At the RPBE//rev-vdW-DF2 level, dissociation of adsorbed ZrI2 into ZrI* and I* on Al-terminated ZrAl3(110) (D0₂₃ structure) shows an Ea from the adsorbed reactant of 0.48 eV.